Simulation summary

r2SCAN-D4//ωB97X-D3(BJ) gives the gas-phase dissociative ionization e⁻ + PbMe4 → PbMe3 + CH3⁺ + 2 e⁻ (remark: not checked against measurements) a thermochemical threshold at 0 K of 12.29 eV.
PBEsol (partly with r2SCAN force constants) + T-matrix and Boltzmann transport gives Ir on Si's site in 4H-SiC in P63mc (4H polytype, hexagonal (h) Si site, charge +1, no free-carrier scattering, averaged over directions) (remark: the same calculation in r2SCAN missed its lab check on dopants that give free carriers; the defect's scattering is probably a little low; from a small supercell, whose images affect the defect strongly; the force constants are rough) a phononic thermal conductivity at 300 K with 1 × 10¹⁷ defects per cubic centimeter of 419 W/(m·K), a phonon heat conductivity for 1 × 10¹⁸ defects per cubic centimetre at 300 K of 386 W/(m·K), a 300 K lattice thermal conductivity at a defect density of 1E19 cm-3 of 288 W/(m·K) and a lattice thermal conductivity (LTC) with 1 × 10^20 defects/cm^3 at T = 300 K of 131 W/(m·K).